Pd4Sn intermetallic in P2/m, no. 10 by LDA (VWN) => electronic density of states near the Fermi level (within about 0.4 eV) 0.554 states/eV per atom
ordered Ga0.5Al0.5Te0.125Se0.875 in P3m1, no. 156, under uniaxial strain of -2% in the [11-20] direction by HSE06+D3(BJ) => computed direct band gap 1.755 eV, elastic strain energy 2.978 meV atom⁻¹, σ_uniaxial (tensile > 0) -1.992 GPa
Rb2CdF2Cl2 in I4/mmm, at 1.5 GPa by vdW-DF3-opt2 => computed energy gap 3.7 eV
magnesium gallium nitride (Mg6Ga2N) in Fm-3m, no. 225 by PET-OMat-S (machine-learned potential) => cell volume per atom 18 Å³/atom